Computed values

crystal & symmetry & case & theory & result \\
\hline
AlSiO$_3$ & P-31m & - & TASK & calculated band gap 6.91 eV \\
Ag$_2$Te$_3$S & Cc & - & PBEsol & shortest distance between two atoms 2.624 Å \\
HgZn$_3$SeTe$_3$ & Amm2 & neutral vacant Te site (next to 1 Hg and 3 Zn), 32-atom cell & HSE06 & calculated widest gap near the Fermi level 1.194 eV; calculated gap between filled and empty levels 1.194 eV \\
(1 1 0) Ag$_3$SiTe$_4$ surface & Pmn2$_1$ & 11.3 Å film & r2SCAN+SOC & calculated band gap 0.00 eV \\